bixbyite indium sesquioxide in Ia-3, phosphorus atom occupying an indium lattice site, minimum-energy configuration at every charge state by r2SCAN (remark: not checked against measurements) -> relaxation volume in charge state +2 with the Fermi level at the valence band maximum -2.8 Å³, trace of the relaxation volume tensor for q = +2, E_F at the CBM 8.0 Å³, minimum dE_f/dε over defect orientations for biaxial tensile strain in the (001) plane, q = +2, E_F at the VBM -36 meV/%, maximum dE_f/dε over defect orientations for biaxial tensile strain in the (001) plane, q = +2, E_F at the VBM 67 meV/%, strain derivative of the defect formation energy for uniaxial stress along [110] (tensile strain positive), charge state +2, E_F at the VBM, minimum over defect orientations -64 meV/%, formation energy change per unit tensile strain under [110] uniaxial stress, highest value over orientations, q = +2, E_F at the valence band maximum 39 meV/%
diamond cubic elemental silicon, complex of a substitutional boron atom and a substitutional zinc atom, minimum-energy configuration at every charge state by HSE06 -> relaxation volume in charge state -1 with the Fermi level at the valence band maximum -7.6 Å³, trace of the relaxation volume tensor for q = -1, E_F at the CBM -4.8 Å³, change in formation energy per unit tensile biaxial strain in the (001) plane for charge state -1 with the Fermi level at the valence band maximum 59 meV/%, strain derivative of the defect formation energy for uniaxial stress along [110] (tensile strain positive), charge state -1, E_F at the VBM, minimum over defect orientations 10 meV/%, formation energy change per unit tensile strain under [110] uniaxial stress, highest value over orientations, q = -1, E_F at the valence band maximum 45 meV/%
monoclinic zirconium oxide in P2₁/c, sulfur atom occupying an oxygen lattice site, minimum-energy configuration at every charge state by DD-r2SCAN (remark: not checked against measurements) -> relaxation volume in charge state +2 with the Fermi level at the valence band maximum 5.6 Å³, trace of the relaxation volume tensor for q = +2, E_F at the CBM 6.2 Å³, change in formation energy per unit tensile biaxial strain in the (001) plane for charge state +2 with the Fermi level at the valence band maximum -186 meV/%, dE^f/dε under [100] uniaxial tension, charge state +2, E_F = E_V 7 meV/%
ferroelectric orthorhombic hafnium dioxide, complex of interstitial hydrogen and interstitial hydrogen, minimum-energy configuration at every charge state by r2SCAN (remark: not checked against measurements) -> relaxation volume in charge state -2 with the Fermi level at the valence band maximum 6.9 Å³, trace of the relaxation volume tensor for q = -2, E_F at the CBM 3.3 Å³, change in formation energy per unit tensile biaxial strain in the (001) plane for charge state -2 with the Fermi level at the valence band maximum -47 meV/%, dE^f/dε under [100] uniaxial tension, charge state -2, E_F = E_V 64 meV/%
cubic copper (Cu) in Fm-3m, substitutional tantalum atom by PBEsol (remark: this method missed its lab check) -> relaxation volume ΔV_rel 7.7 Å³, dE_f/dε for biaxial strain in the (111) plane, tension positive -103 meV/%, strain coefficient of the formation energy for uniaxial stress along [100], tension positive -14 meV/%
w-aluminium nitride, complex of an oxygen atom occupying a nitrogen lattice site and a vacant nitrogen site, minimum-energy configuration at every charge state by DD-r2SCAN (remark: not checked against measurements) -> relaxation volume in charge state +1 with the Fermi level at the valence band maximum -1.1 Å³, trace of the relaxation volume tensor for q = +1, E_F at the CBM 5.9 Å³, change in formation energy per unit tensile biaxial strain in the (001) plane for charge state +1 with the Fermi level at the valence band maximum 139 meV/%, strain derivative of the defect formation energy for uniaxial stress along [100] (tensile strain positive), charge state +1, E_F at the VBM, minimum over defect orientations 32 meV/%, formation energy change per unit tensile strain under [100] uniaxial stress, highest value over orientations, q = +1, E_F at the valence band maximum 84 meV/%
A-lanthanum(III) oxide, complex of interstitial hydrogen and interstitial hydrogen, minimum-energy configuration at every charge state by r2SCAN (remark: not checked against measurements) -> relaxation volume in charge state 0 2.5 Å³, slope of the defect formation energy versus biaxial strain in the (001) plane (tensile positive) for charge state 0 -50 meV/%, strain derivative of the defect formation energy for uniaxial stress along [100] (tensile strain positive), charge state 0, minimum over defect orientations -20 meV/%, dE_f/dε for uniaxial stress ∥ [100] (ε > 0 in tension, q = 0, max. over orientations) -4 meV/%
α-moly disilicide, ruthenium atom occupying a molybdenum lattice site by r2SCAN (remark: not checked against measurements) -> relaxation volume ΔV_rel -2.0 Å³, dE_f/dε for biaxial strain in the (001) plane, tension positive 1 meV/%, strain coefficient of the formation energy for uniaxial stress along [100], tension positive 0 meV/%
FeSi-type cobalt monosilicide, niobium atom occupying a cobalt lattice site by r2SCAN (remark: not checked against measurements) -> relaxation volume ΔV_rel 14.7 Å³, local magnetic moment on the solute atom 0.7 μB, total magnetization change on defect formation 4.5 μB, dE_f/dε for biaxial strain in the (001) plane, tension positive -279 meV/%, strain coefficient of the formation energy for uniaxial stress along [100], tension positive -101 meV/%
AlSb in F-43m, Y on Al's site at the intrinsic stacking fault on (111), charge 0 by r2SCAN (VASP) -> relaxation volume far from the fault 23.0 Å³
α-aluminium oxide in R-3c, interstitial bromine, in the lowest-energy configuration along its migration path by r2SCAN (remark: not checked against measurements) -> relaxation volume in charge state -1 with the Fermi level at the valence band maximum 28.2 Å³, trace of the relaxation volume tensor for q = -1, E_F at the CBM 20.3 Å³
4H-carborundum, complex of a fluorine atom occupying a carbon lattice site and interstitial oxygen, minimum-energy configuration at every charge state by r2SCAN (remark: not checked against measurements) -> relaxation volume in charge state 0 10.6 Å³, slope of the defect formation energy versus biaxial strain in the (001) plane (tensile positive) for charge state 0 -306 meV/%, strain derivative of the defect formation energy for uniaxial stress along [100] (tensile strain positive), charge state 0, minimum over defect orientations -139 meV/%, dE_f/dε for uniaxial stress ∥ [100] (ε > 0 in tension, q = 0, max. over orientations) -88 meV/%
rutile stannic oxide, complex of a gallium atom occupying a tin lattice site and interstitial hydrogen, minimum-energy configuration at every charge state by HSEsol (remark: not checked against measurements) -> relaxation volume in charge state 0 -2.5 Å³, slope of the defect formation energy versus biaxial strain in the (001) plane (tensile positive) for charge state 0 4 meV/%, strain derivative of the defect formation energy for uniaxial stress along [100] (tensile strain positive), charge state 0, minimum over defect orientations -24 meV/%, dE_f/dε for uniaxial stress ∥ [100] (ε > 0 in tension, q = 0, max. over orientations) 26 meV/%
zinc-blende aluminium arsenide in F-43m, complex of a carbon atom occupying an arsenic lattice site and a vacant arsenic site, minimum-energy configuration at every charge state by r2SCAN (remark: not checked against measurements) -> relaxation volume in charge state +2 with the Fermi level at the valence band maximum -12.3 Å³, trace of the relaxation volume tensor for q = +2, E_F at the CBM -18.6 Å³, minimum dE_f/dε over defect orientations for biaxial tensile strain in the (001) plane, q = +2, E_F at the VBM 22 meV/%, maximum dE_f/dε over defect orientations for biaxial tensile strain in the (001) plane, q = +2, E_F at the VBM 81 meV/%, strain derivative of the defect formation energy for uniaxial stress along [110] (tensile strain positive), charge state +2, E_F at the VBM, minimum over defect orientations -11 meV/%, formation energy change per unit tensile strain under [110] uniaxial stress, highest value over orientations, q = +2, E_F at the valence band maximum 41 meV/%
cubic tantalum metal (Ta) in Im-3m, off-center C_Ta by r2SCAN -> relaxation volume in a 216-site supercell -1.8 Å³, d_min(defect–Ta) 2.14 angstrom, off-center displacement of the C defect atom 1.49 angstrom, net atomic charge of the C defect atom from Bader analysis -1.83 e
rutile germanium oxide, tungsten atom occupying a germanium lattice site, minimum-energy configuration at every charge state by HSE06 (remark: not checked against measurements) -> relaxation volume in charge state 0 7.1 Å³
cubic gallium(III) arsenide, complex of a carbon atom occupying an arsenic lattice site and interstitial hydrogen, minimum-energy configuration at every charge state by HSE06 -> relaxation volume in charge state 0 -11.5 Å³, slope of the defect formation energy versus biaxial strain in the (001) plane (tensile positive) for charge state 0 59 meV/%, strain derivative of the defect formation energy for uniaxial stress along [110] (tensile strain positive), charge state 0, minimum over defect orientations 1 meV/%, dE_f/dε for uniaxial stress ∥ [110] (ε > 0 in tension, q = 0, max. over orientations) 57 meV/%
monoclinic ordered Hf₀.₅Zr₀.₅O₂ in Pc, complex of an aluminum atom occupying a zirconium lattice site and a vacant oxygen site, chemically ordered alloy, most stable configuration at every charge state by r2SCAN (remark: not checked against measurements) -> relaxation volume in charge state -1 with the Fermi level at the valence band maximum -6.5 Å³, trace of the relaxation volume tensor for q = -1, E_F at the CBM -8.6 Å³, change in formation energy per unit tensile biaxial strain in the (001) plane for charge state -1 with the Fermi level at the valence band maximum 88 meV/%, dE^f/dε under [100] uniaxial tension, charge state -1, E_F = E_V 31 meV/%
orthorhombic hafnium monosilicide (HfSi) in Pnma, hafnium self-interstitial, Hf-Hf split interstitial on the Hf site, lowest-energy configuration found by r2SCAN -> relaxation volume in a 96-site supercell 31.4 Å³, net atomic charge of interstitial Hf from Bader analysis 0.40 e
beta-gallia, platinum atom occupying a gallium lattice site, minimum-energy configuration at every charge state by DD-r2SCAN (remark: not checked against measurements) -> relaxation volume in charge state -1 with the Fermi level at the valence band maximum 9.3 Å³, trace of the relaxation volume tensor for q = -1, E_F at the CBM 2.1 Å³, change in formation energy per unit tensile biaxial strain in the (001) plane for charge state -1 with the Fermi level at the valence band maximum -188 meV/%, dE^f/dε under [100] uniaxial tension, charge state -1, E_F = E_V 5 meV/%
cubic Al₂Sc in Fd-3m, antisite aluminum on the scandium sublattice by r2SCAN -> relaxation volume in a 96-site supercell -3.4 Å³, Bader charge on the Al antisite -0.01 e
wurtzite GaN in P63mc, As on N's site next to As on N's site, in its lowest form at each charge by r2SCAN (remark: not checked against measurements) -> relaxation volume in charge state +2 with the Fermi level at the valence band maximum 32.8 Å³, trace of the relaxation volume tensor for q = +2, E_F at the CBM 44.3 Å³, change in formation energy per unit tensile biaxial strain in the (001) plane for charge state +2 with the Fermi level at the valence band maximum -526 meV/%, strain derivative of the defect formation energy for uniaxial stress along [100] (tensile strain positive), charge state +2, E_F at the VBM, minimum over defect orientations -259 meV/%, formation energy change per unit tensile strain under [100] uniaxial stress, highest value over orientations, q = +2, E_F at the valence band maximum -16 meV/%
cubic nickel disilicide (NiSi₂) in Fm-3m, interstitial tungsten by r2SCAN (remark: the real crystal may never be dilute in its defects) -> relaxation volume in a 192-site supercell 15.1 Å³, d_min(defect–Si) 2.49 angstrom, net atomic charge of the W defect atom from Bader analysis 0.13 e
beta-trisilicon tetranitride, complex of antisite silicon on the nitrogen sublattice and interstitial hydrogen, minimum-energy configuration at every charge state by DD-r2SCAN (remark: not checked against measurements) -> relaxation volume in charge state 0 15.2 Å³, slope of the defect formation energy versus biaxial strain in the (001) plane (tensile positive) for charge state 0 -363 meV/%, strain derivative of the defect formation energy for uniaxial stress along [100] (tensile strain positive), charge state 0, minimum over defect orientations -225 meV/%, dE_f/dε for uniaxial stress ∥ [100] (ε > 0 in tension, q = 0, max. over orientations) 40 meV/%